According to r2SCAN+D3(BJ), the (001) surface plane of monoclinic Sc<sub>2</sub>NO (#15) (film 11.1 angstroms in thickness) has a surface energy of 1.75 J m-2. At the HSE06 level, the (010) surface of Ga2AlNAs2 (Cm) (5.6 Å film) shows an ionization potential (IP) of 5.63 eV. At the r2SCAN+D4 level, monoclinic La<sub>4</sub>SbP<sub>2</sub>Se (#10) shows a density of states within about 0.4 eV of the Fermi energy of 0.303 states/eV per atom. According to r2SCAN, an Ir-on-Co substitution in orthorhombic Ni<sub>3</sub>CoGe<sub>2</sub>Si<sub>2</sub> (#38) (site fraction 1/4) has a substitution energy E<sub>sub</sub> of -0.35 eV. According to HISS, a neutral vacancy on the Ga sublattice (5-fold site) in tetragonal Ga<sub>3</sub>ZnRh<sub>4</sub>La<sub>2</sub> (#115) (calculated in a cell of 30 atoms) has a density of states within about 0.4 eV of the Fermi energy of 0.343 states/eV per atom. At the PBEsol level, a neutral P-on-C antisite in hexagonal InTa<sub>4</sub>C<sub>2</sub>P (#187) (relative to the pure elements, supercell of 32 atoms) shows an E<sub>form</sub> of 1.65 eV. According to PET-OMat-S (machine-learned potential), the (0001) surface plane of rhombohedral GaFe<sub>6</sub> (#166) (film 5.7 angstroms in thickness) has a surface energy of 2.87 J m-2. At the HSE06 level, a neutral O interstitial in Ca2La4As3N2 (I4/mmm) (33-atom cell, from the pure elements) (remark: doubtful: it includes the strain energy of another functional's geometry) shows an E<sub>form</sub> of -3.07 eV. At the r2SCAN level, monoclinic PbSr<sub>2</sub>C<sub>3</sub>O<sub>9</sub> (#5) (remark: doubtful) shows an orientationally averaged effective hole mass (harmonic average) of 5.756 m_e. According to HSE06, monoclinic RbCsH<sub>2</sub>BrCl<sub>3</sub> (#5) has a computed electronic band gap of 5.90 eV. At the r2SCAN level, a neutral vacancy on the N sublattice in hexagonal MoNbN<sub>2</sub> (#187) (relative to the pure elements, supercell of 36 atoms) shows an E<sub>form</sub> of 1.86 eV. At the LDA level, Cd substituting for Mg (site 1 of 5) in Mg15Y (P-6m2) (1 in 45) shows a density of states within about 0.4 eV of the Fermi energy of 0.428 states/eV per atom. According to HSE06, a neutral vacancy on the O sublattice (site 2 of 2) in tetragonal RhIrLa<sub>2</sub>P<sub>2</sub>O<sub>2</sub> (#115) (relative to the pure elements, supercell of 32 atoms) (remark: doubtful: it includes the strain energy of another functional's geometry) has an E<sub>form</sub> of 5.26 eV. According to HSE06+D3(BJ), triclinic GaIn<sub>7</sub>Se<sub>4</sub>S<sub>4</sub> (#1) has a computed largest E<sub>g</sub> near the Fermi energy of 1.478 eV and a computed ε(lowest unoccupied) − ε(highest occupied) of 1.478 eV. According to HSE03, a Nb-on-vanadium substitution (next to 6 Se) in trigonal V<sub>2</sub>Hf<sub>3</sub>Se<sub>9</sub>Te (#156) (site fraction 1/6) has a net spin magnetisation per cell of 7.406 μ_B and a maximum site-projected spin moment of 1.858 μ_B. At the GFN1-xTB (tight binding) level, an In-on-Nb substitution in trigonal niobium monosulfide (#164) (site fraction 1/18) (remark: doubtful: it relaxed to a cell whose proportions differ from the given one's by over 8%) shows a density of states within about 0.4 eV of the Fermi energy of 1.271 states/eV per atom. According to r2SCAN+rVV10, zinc-blende CdS (F-43m) has a computed largest E<sub>g</sub> near the Fermi energy of 1.516 eV and a computed ε(lowest unoccupied) − ε(highest occupied) of 1.516 eV. As measured, it has a band gap of 2.4 eV (sphalerite). At the PET-OMAD-S (machine-learned potential) level, Cd2Ge2PSb3 (C2) shows a Voigt–Reuss–Hill shear modulus of 21.94 GPa, an E<sub>VRH</sub> of 57.54 GPa, a largest normal-mode wavenumber at the simulation cell's Brillouin-zone center of 332.9 cm-1, a Poisson's ratio (Voigt–Reuss–Hill average) of 0.311, an aggregate compressional wave velocity V<sub>P</sub> of 3.784 km/s and a transverse elastic wave velocity in the polycrystal of 1.981 km/s. At the HSE06 level, BaMg3 (P63/mmc) (remark: doubtful: it includes the strain energy of another functional's geometry) shows an enthalpy of formation of 0.01 eV/atom. At the SCAN level, orthorhombic HMgOF (#31) shows a conduction-band effective mass of 0.47 m_e. At the HSE03 level, Y2PtNi3Si4 (P-4m2) shows a density of states within about 0.4 eV of the Fermi energy of 0.376 states/eV per atom. At the rVV10 level, a 2D sheet of rhombohedral CaGe<sub>2</sub>As<sub>2</sub> (#166) (N = 2 layers) shows a computed minimum direct band gap of 0.201 eV. At the r2SCAN level, monoclinic CrNa<sub>3</sub>SiCO<sub>7</sub> (#11) shows a net magnetization of 0.23 Bohr magnetons per atom. According to WC, monoclinic Hg<sub>2</sub>Mg<sub>2</sub>Te<sub>3</sub>Se (#6) has an enthalpy of formation of -0.56 eV/atom. According to PET-MAD-S 1.6+D3(BJ) (machine-learned potential), the (0001) surface of CsMo3S3 (P63/m) (8.8 Å film) has a surface energy of 1.12 J m-2. According to r2SCAN, a neutral vacancy on the Ti sublattice (6-fold site) in monoclinic CuTi<sub>10</sub>Sb<sub>5</sub> (#5) (calculated in a cell of 32 atoms) has a density of states within about 0.4 eV of the Fermi energy of 0.929 states/eV per atom. According to HSE06, the (100) surface of MgHfZn (P4/nmm) (8.0 Å film) has a vacuum work function of 3.39 eV. According to PET-OMat-S+D3(BJ) (machine-learned potential), rhombohedral LuLiTe<sub>2</sub> (#166) has a volume per atom of 26.2 Å^3/atom. At the PBEsol level, a neutral Mn-on-Mg antisite in a sheet of MnMg<sub>2</sub>Cl<sub>6</sub> (calculated in a cell of 27 atoms) shows a net spin magnetisation per cell of 20 μ_B and a maximum site-projected spin moment of 4.449 μ_B. At the PBEsol level, a Pb-on-Al substitution in monoclinic AlGa<sub>2</sub>In<sub>3</sub>As<sub>6</sub> (#6) (site fraction 1/4) (remark: doubtful) shows a substitution energy E<sub>sub</sub> of 1.49 eV. According to HSE06, tetragonal Ga<sub>4</sub>Pd<sub>3</sub>IrCa<sub>2</sub> (#115) has a density of states within about 0.4 eV of the Fermi energy of 0.334 states/eV per atom. According to HSE06, a (110) film of Sr3MgIn2 (about 9 Å thick) has a vacuum work function of 3.11 eV.